Calculated properties

InGaZnO4 (space group P2/m), S on O's site, Ga and Zn ordered in rows, charge +3, spin 1/2, on the O site with 3 In and 1 Zn at a mean 2.12 Å, about C1 symmetry, nucleus: Zn with 3 O at 1.85 to 1.99 Å and 1 S at 2.37 Å, 2.37 Å from the atom with the most spin
functional: DFT-HSE06
remark: this charge is never the stable one; the isotropic part lacks core polarization
⁶⁷Zn HFC tensor eigenvalue of least magnitude: 3.14 MHz
⁶⁷Zn HFC tensor eigenvalue of intermediate magnitude: -4.41 MHz
largest-magnitude principal value of the ⁶⁷Zn hyperfine tensor: -7.86 MHz

wurtzite zinc oxide (space group P63mc, no. 186), Zn-site Al paired with a vacant Zn site, charge +1, spin 1, about Cs symmetry, nucleus: Zn with 4 O at 1.94 to 2.00 Å, 2.0 Å from the atom with the most spin, mean of 2 alike, the higher in isotropic coupling's size of 2 such
functional: DFT-HSE06
remark: the isotropic part lacks core polarization
⁶⁷Zn HFC tensor eigenvalue of least magnitude: -8.79 MHz
⁶⁷Zn HFC tensor eigenvalue of intermediate magnitude: -9.29 MHz
largest-magnitude principal value of the ⁶⁷Zn hyperfine tensor: -12.0 MHz